Calculations on neutral antisite Pd on the Cd sublattice (Pd_Cd) in cubic Li₂CdPd in No. 225 (simulation box of 32 atoms) with DFT (PBEsol) yield a DOS within ~0.4 eV of EF of 0.306 states/eV per atom.

Calculations on the orthorhombic GeSiO₄ (010) surface in No. 65 (9.2 Å thin film) with MACE-MPA-0+D3(BJ) (machine-learned potential) yield a surface energy of 1.49 J m-2.